formula & symmetry & case & functional & remark & result \\
\hline
amorphous Si3N4 surface with 4.3 NH2 and 4.3 NH groups per nm² & - & C atom (bonded to 3 H and C; one of 3 alike) of intact adsorbed GaEt3, θ = 0.86 nm⁻² & HSE06 ΔSCF on r2SCAN+rVV10 geometries & not checked against measurements; one small patch, and a learned potential made the glass; the surface is metastable, as it has a lower form & ΔBE(C 1s) vs. C bonded to 3 H and C in GaEt3(g) -1.68 eV \\
c-diindium trioxide & - & carbon at the oxygen position (C_O), charge state +4, off-site C (interstitial–vacancy-like), free-carrier scattering neglected, defect concentration 1×10²⁰ cm⁻³ & HSE06 (partly with r2SCAN force constants) + T-matrix and Boltzmann transport & the same calculation in r2SCAN missed its lab check on dopants that give free carriers; the defect's scattering is probably a little low; the change in the bonds probably reaches beyond the atoms calculated; rough, as an atom is too loosely held to be harmonic & mean defect-induced phonon scattering rate at 0.5 THz 0.28 ns⁻¹; mean defect-induced phonon scattering rate at 1 THz 4.7 ns⁻¹; mean defect-induced phonon scattering rate at 1.5 THz 24 ns⁻¹; mean defect-induced phonon scattering rate at 2 THz 85 ns⁻¹; mean defect-induced phonon scattering rate at 3 THz 180 ns⁻¹; mean defect-induced phonon scattering rate at 4 THz 160 ns⁻¹ \\
ZB GaN containing 4.17% calcium and 2.08% niobium (cation basis) & - & stress-free, Ga45Ca2NbN48 SQS supercell, one configuration & r2SCAN+rVV10 & not checked against measurements & lattice parameter a 4.528 Å \\
the gas-phase ion-pair formation e⁻ + SiCl(NCO) → Si(NCO)⁺ + Cl⁻ + e⁻ & - & - & PBE0-D3(BJ)//ωB97X-D3(BJ) & not checked against measurements & thermochemical onset at 0 K 7.92 eV \\
L12 TaIr3 & #221 & single-crystalline, specularity parameter p = 0, average over crystal orientations & r2SCAN+SOC + a Boltzmann size-effect model & not checked against measurements; its bulk resistivity comes from a calculation that missed its lab check & thin-film resistivity at 295 K and 5 nm thickness 22.6 μΩ·cm; thin-film resistivity at 295 K and 10 nm thickness 16.4 μΩ·cm; thin-film resistivity at 295 K and 20 nm thickness 12.9 μΩ·cm; thin-film resistivity at 295 K and 50 nm thickness 10.7 μΩ·cm \\
O* on clean Cu(100) & - & θ = 0.99 nm⁻² & rev-vdW-DF2 & the same calculation in r2SCAN+rVV10 missed its lab check & electronic adsorption energy ΔE_ads, exothermic negative -5.16 eV; adsorption energy per half O2 molecule consumed, free O2 as reference -2.07 eV \\
HfSiO4 & I41/amd & N on O's site next to interstitial H, charge +2, C1 symmetry, atom: the defect's H, with 1 N as neighbours & r²SCAN & - & largest eigenvalue of the on-site force-constant matrix (all other atoms held fixed) 37.5 eV/Å²; middle eigenvalue of the on-site force-constant matrix with all other atoms held fixed 7.09 eV/Å²; on-site force constant along the softest direction (all other atoms fixed) 2.98 eV/Å²; H − D isotopic difference in harmonic zero-point vibrational energy (ZPVE) 96 meV \\
cubic cadmium(II) telluride & #216 & Cl interstitial at the Cd-core 30° Shockley partial dislocation, Burgers vector 1/6⟨112⟩, line along ⟨110⟩, glide plane (111), core structure: glide set, unreconstructed, one defect per 18.5 Å of line & r²SCAN & this method missed its lab check in Si; includes the potential of a charged line, which depends on the cell & dislocation binding energy for a Fermi level 0.36 eV above the valence band maximum, positive if attractive 1.35 eV; dislocation binding energy for a Fermi level 1.12 eV above the valence band maximum, positive if attractive 1.45 eV \\
gas-phase dissociative electron attachment e⁻ + GeCl(NMe2)2 → Ge(NMe2)2 + Cl⁻ & - & - & ωB97M-V//ωB97X-D3(BJ) & not checked against measurements & thermochemical onset at 0 K -1.39 eV \\
amorphous mixed oxide of indium, gallium and zinc in the atomic proportions 3:1:2 & - & In atom (neighbours O at 2.04, 2.09, 2.11, 2.15 and 2.32 Å; nearest metal Zn at 3.16 Å; 5.11 Å from the defect) at an O vacancy (charge +1; the missing O was bonded to 3 In and 1 Zn; nearest metals Zn at 1.7 Å, In at 2.1 Å, In at 2.4 Å, In at 2.7 Å and In at 3.4 Å) & r²SCAN & not checked against measurements; a learned potential made the glass; it may ionize in a larger cell; this method's Ga and In couplings were 30 to 70% too small in two measured radicals; the isotropic part lacks core polarization; this form is never the stable one in HSE06 & a_iso(¹¹⁵In) 109 MHz; weakest principal hyperfine coupling to the indium-115 nucleus 108 MHz; ¹¹⁵In hyperfine coupling tensor principal component (intermediate in magnitude) 108 MHz; ¹¹⁵In hyperfine interaction along the principal axis of strongest coupling 111 MHz \\
antipolar orthorhombic (Pbca) ZrO2 with Ge on 3.12% of the cation sites and uncompensated vacancies on 1.56% of the O sites & - & stress-free, one quasi-random Zr31GeO63 cell & r2SCAN+rVV10 & - & unit-cell volume per cation site 33.75 Å^3 \\
OH-terminated amorphous InGaZnO4 (6.9 OH nm⁻²) & - & reaction Ru(tmm)(CO)3 → Ru(tmm)(CO)2* + CO (Ru(tmm)(CO)3 = tricarbonyl(trimethylenemethane)ruthenium) at a full inhibitor layer of (dimethylamino)trimethylsilane (bound by SiMe3(NMe2) + H* → SiC3H9* + C2H7N; 3.4 per nm²), less one molecule per cell,, 1.16 nm² supercell, gas pressure 10 Pa & transition-state theory on HSE06-D3(BJ)//r2SCAN+rVV10 & not checked against measurements; from a constrained structure, not a true saddle; one patch of a glass that a learned potential made; the slab has a lower form; with estimated vibrations & Arrhenius parameter Ea for the rate constant from the adsorbed state at 250 °C 2.47 eV; log10 of the rate constant from the adsorbed state in s⁻¹ at 250 °C -10.7; log10(k_−1/s⁻¹) for the reverse step at 250 °C 9.9; log10 γ (γ = reaction probability per collision) at 250 °C -23.5 \\